{"compound": "SrMo2O2(P2O7)2", "space_group": "No. 14", "method": "r²SCAN+U", "minimum P–O interatomic distance [angstrom]": 1.48, "minimum Mo–O interatomic distance [angstrom]": 1.68, "minimum Sr–O interatomic distance [angstrom]": 2.51}
{"compound": "NiU3O10", "space_group": "No. 2", "method": "r²SCAN+U", "minimum U–O interatomic distance [angstrom]": 1.84, "minimum Ni–O interatomic distance [angstrom]": 2.00}
{"compound": "ZrCuGeAs", "space_group": "No. 129", "method": "r²SCAN", "minimum Cu–As interatomic distance [angstrom]": 2.50, "smallest germanium–germanium separation d_min [angstrom]": 2.62, "minimum Zr–As interatomic distance [angstrom]": 2.80}
{"compound": "Bi3MnO7", "space_group": "No. 6", "method": "r²SCAN+U", "minimum Mn–O interatomic distance [angstrom]": 1.89, "minimum Bi–O interatomic distance [angstrom]": 2.04}
{"compound": "BiCdO2Cl", "space_group": "P21/m", "method": "r²SCAN+rVV10", "minimum Bi–O interatomic distance [angstrom]": 2.10, "minimum Cd–O interatomic distance [angstrom]": 2.26, "minimum Cd–Cl interatomic distance [angstrom]": 2.54}
{"compound": "MgV4O9", "space_group": "P4/n", "method": "r²SCAN+U", "minimum V–O interatomic distance [angstrom]": 1.61, "minimum Mg–O interatomic distance [angstrom]": 2.27}
{"compound": "Cu2ZnSiSe3S", "space_group": "No. 8", "method": "r²SCAN", "minimum Si–S interatomic distance [angstrom]": 2.17, "minimum Cu–S interatomic distance [angstrom]": 2.26, "minimum Si–Se interatomic distance [angstrom]": 2.30, "minimum Zn–S interatomic distance [angstrom]": 2.38}
{"compound": "ordered MgTe0.8Se0.2", "space_group": "No. 156", "method": "r²SCAN+rVV10", "minimum Mg–Se interatomic distance [angstrom]": 2.56, "minimum Mg–Te interatomic distance [angstrom]": 2.77}
{"compound": "post-perovskite CaPtO3", "method": "r²SCAN", "minimum Pt–O interatomic distance [angstrom]": 2.01, "minimum Ca–O interatomic distance [angstrom]": 2.28}
{"compound": "Ag3AsS4", "space_group": "No. 121", "method": "r²SCAN", "minimum As–S interatomic distance [angstrom]": 2.20, "minimum Ag–S interatomic distance [angstrom]": 2.53}
{"compound": "Ba4YSbO8", "space_group": "No. 65", "method": "r²SCAN", "minimum Sb–O interatomic distance [angstrom]": 1.98, "minimum Y–O interatomic distance [angstrom]": 2.22, "minimum Ba–O interatomic distance [angstrom]": 2.52}
{"compound": "LaP7", "space_group": "No. 14", "method": "r²SCAN", "smallest phosphorus–phosphorus separation d_min [angstrom]": 2.16, "minimum La–P interatomic distance [angstrom]": 3.09}
{"compound": "Li2VO(SO4)2", "space_group": "No. 108", "method": "r²SCAN+U", "minimum S–O interatomic distance [angstrom]": 1.44, "minimum V–O interatomic distance [angstrom]": 1.58, "minimum Li–O interatomic distance [angstrom]": 1.85}
{"compound": "RbAuBr2Cl2", "space_group": "No. 15", "method": "r²SCAN+rVV10", "minimum Au–Cl interatomic distance [angstrom]": 2.30, "minimum Au–Br interatomic distance [angstrom]": 2.46, "minimum Rb–Cl interatomic distance [angstrom]": 3.41}
{"compound": "La3NbO7", "space_group": "C2221", "method": "r²SCAN", "minimum Nb–O interatomic distance [angstrom]": 1.95, "minimum La–O interatomic distance [angstrom]": 2.34}
{"compound": "La2SF4", "space_group": "R-3m", "method": "r²SCAN", "minimum La–F interatomic distance [angstrom]": 2.41, "minimum La–S interatomic distance [angstrom]": 3.12}
{"compound": "HgC10N2H8Br2", "space_group": "Cmmm", "method": "r²SCAN+rVV10", "minimum H–C interatomic distance [angstrom]": 1.08, "minimum N–C interatomic distance [angstrom]": 1.34, "smallest carbon–carbon separation d_min [angstrom]": 1.38, "minimum N–Hg interatomic distance [angstrom]": 2.28, "minimum Hg–Br interatomic distance [angstrom]": 2.89}
{"compound": "tavorite-type Fe(SO4)(OH)", "space_group": "C2/c", "method": "r²SCAN+U", "minimum H–O interatomic distance [angstrom]": 0.97, "minimum S–O interatomic distance [angstrom]": 1.47, "minimum Fe–O interatomic distance [angstrom]": 1.96}
{"compound": "ordered Sn0.5Ge0.5F3", "space_group": "No. 225", "method": "r²SCAN", "minimum Ge–F interatomic distance [angstrom]": 1.81, "minimum Sn–F interatomic distance [angstrom]": 2.38}
{"compound": "Li5NbO5", "space_group": "No. 15", "method": "r²SCAN", "minimum Nb–O interatomic distance [angstrom]": 1.86, "minimum Li–O interatomic distance [angstrom]": 1.90}
{"compound": "RbLu(SO4)2", "space_group": "No. 13", "method": "r²SCAN", "minimum S–O interatomic distance [angstrom]": 1.45, "minimum Lu–O interatomic distance [angstrom]": 2.22, "minimum Rb–O interatomic distance [angstrom]": 2.97}
{"compound": "Ag2ScInO4", "space_group": "No. 164", "method": "r²SCAN", "minimum Ag–O interatomic distance [angstrom]": 2.07, "minimum Sc–O interatomic distance [angstrom]": 2.13, "minimum In–O interatomic distance [angstrom]": 2.17}
{"compound": "Ba2LaSbO6", "space_group": "No. 148", "method": "r²SCAN", "minimum Sb–O interatomic distance [angstrom]": 2.00, "minimum La–O interatomic distance [angstrom]": 2.37, "minimum Ba–O interatomic distance [angstrom]": 2.78}
{"compound": "SrSiF6", "space_group": "No. 166", "method": "r²SCAN", "minimum Si–F interatomic distance [angstrom]": 1.69, "minimum Sr–F interatomic distance [angstrom]": 2.66}